## metal-ferroelectric-metal stack of (111)-oriented Pca2_1 Hf0.5Zr0.5O2 and Rh(111) electrodes at zero bias, 10 cation planes thick, ordered alloy, fcc Rh strained to fit the film, abrupt single-domain model, polarization counted from cubic fluorite, at the interface that the polarization points toward
r2SCAN+rVV10 results
remark: not checked against measurements
areal density of contacts from the film's O to the electrode's Rh: 6.6 per nm²
shortest length of contacts from the film's O to the electrode's Rh: 2.02 Å
mean length of contacts from the film's O to the electrode's Rh: 2.06 Å
areal density of contacts from the film's Zr to the electrode's Rh: 17.7 per nm²
shortest length of contacts from the film's Zr to the electrode's Rh: 2.87 Å
mean length of contacts from the film's Zr to the electrode's Rh: 3.36 Å